At the DFT-PBEsol level, the (110) surface plane of tetragonal HfZr2N3 (hafnium zirconium nitride) [I4/mmm] (4.5 Å film) shows a surface energy per unit area of 1.7 J m⁻².
At the DFT-PBE level, rhombohedral C1 N6 Ti7 [R-3m] (remark: doubtful: it includes the strain energy of another functional's geometry) shows a formation energy per atom of -1.6 eV/atom.
At the DFT-PBEsol level, the cubic Ni-Zn-Cu compound Ni2ZnCu (110) surface [Fm-3m] (4.0 Å film) shows an average distance from each atom to its closest neighbor of 2.404 Å, a slab thickness between the outermost nuclei of 2.497 Å and a minimum nearest-neighbour distance of 2.395 Å.
According to DFT-PBE, the (110) surface of SnGe [F-43m] (11.0 Å film, hydrogen-capped) has a calculated E_g^dir of 0.331 eV.
At the DFT-r2SCAN level, the orthorhombic Ta-W compound TaW2 (001) surface [Fmmm] (20.2 Å film) shows a D(E) averaged from about 0.2 eV below to about 0.2 eV above E_F of 0.517 states/eV per atom.
At the DFT-PBEsol level, monoclinic Al5 As3 P1 Sb1 [Cm] (remark: without LO-TO splitting) shows a top zone-centre optical mode of 417 cm⁻¹.
According to DFT-PBE, the (010) surface plane of orthorhombic YSc2In2N5 (yttrium scandium indium nitride) [Imm2] (9.2 Å film) has a calculated E_g^dir of 1.025 eV.
According to MACE-MPA-0 (machine-learned potential), orthorhombic Ge1 Hf2 O8 Si1 [Immm] has a frequency of the highest optical mode at Γ in the computed cell of 801.8 cm⁻¹ and a mixing enthalpy with respect to Cmmm HfSiO4 and Cmmm HfGeO4 of 1.322 meV/atom.
At the DFT-PBE level, the (11-20) surface of MgGeN2 [R3m] (9.6 Å film) (remark: doubtful: it includes the strain energy of another functional's geometry) shows a surface energy per unit area of 1.1 J m⁻².
According to vdW-DF-cx, a neutral H interstitial in WMoSe4 [P-6m2] (24-atom cell, from the pure elements) (remark: doubtful: it includes the strain energy of another functional's geometry) has a defect formation enthalpy ΔH_f of 0.9 eV.
At the DFT-PBEsol level, Ag_Mn in trigonal MnZnS2 (manganese zinc sulfide) [P3m1] (1 in 9) (remark: not the ground state; doubtful) shows a ΔE_sub of 0.1 eV.
At the DFT-PBEsol level, W_Ta in ferroelectric LiTaO3 [R3c] (1 in 8) shows an a of 5.148 Å, a unit-cell edge length c of 13.75 Å, a ⟨d⟩ from the doped site to its 6 NNs of 1.947 Å and an atomic volume change ΔΩ/Ω_0 of -0.065 %.
According to DFT-PBEsol, Fe2CoMn2 [I4mm] has a D(E) averaged from about 0.4 eV below to about 0.4 eV above E_F of 1.136 states/eV per atom, a spin polarization near the Fermi level of 39.70 % and a highest spin magnetic moment among all atomic sites of 2.420 μB.
At the PET-OMat-S (machine-learned potential) level, the (010) surface of Ti2SiGe [P-6m2] (3.5 Å film) shows a surface energy per unit area of 1.4 J m⁻².
At the DFT-PBEsol level, B substituting for C (next to 6 V) in V3WC4 [Pm-3m] (6.25% B) shows a D(E) averaged from about 0.4 eV below to about 0.4 eV above E_F of 0.540 states/eV per atom.
At the MACE-MPA-0 (machine-learned potential) level, B substituting for N (next to 1 Hf and 5 Ti) in TiHfCN [P4mm] (1 in 8) shows a ΔE_sub of 3.1 eV.
According to DFT-PBE, the monoclinic Ge1 N2 O1 Si1 (010) surface [Cm] (4.5 Å film) has an average distance from each atom to its closest neighbor of 1.692 Å, a slab thickness between the outermost nuclei of 4.236 Å and a minimum nearest-neighbour distance of 1.634 Å.
According to PBE+D3(BJ), a neutral Te-on-Hf antisite in HfTe2 [P-3m1] (27-atom cell) has a D(E) averaged from about 0.4 eV below to about 0.4 eV above E_F of 0.272 states/eV per atom.
At the HSE06@PBE level, the (11-20) surface plane of rhombohedral YAlO3 (yttrium aluminum oxide) [R-3c] (5.3 Å film) shows a conduction band minimum below the vacuum level of 2.0 eV.
At the DFT-PBEsol level, the zinc blende AlP (110) surface (3.9 Å film) shows a surface energy per unit area of 0.8 J m⁻².
According to WC, the (100) surface of GaPO4 [I-4] (9.9 Å film) has a conduction band minimum below the vacuum level of 5.2 eV.
At the DFT (LDA) level, a 2D sheet of orthorhombic WMoO6 (tungsten molybdenum oxide) [Amm2] (1 layer) (remark: doubtful: it includes the strain energy of another functional's geometry) shows a formation energy per atom of -2.3 eV/atom.
At the DFT-PBE level, neutral V_Ru (site 1 of 3) in hexagonal Ru-Pt compound Ru5Pt [P-6m2] (under +1.5% of biaxial strain in the (0001) plane, 24-atom cell) shows a D(E) averaged from about 0.4 eV below to about 0.4 eV above E_F of 1.079 states/eV per atom.
According to DFT-PBE, trigonal CuInTe2 (copper indium telluride) [P3m1] has a calculated bandgap of 0.0 eV. Measurements on CuInTe2 (chalcopyrite, I-42d) find a band gap of 0.95 eV (298 K).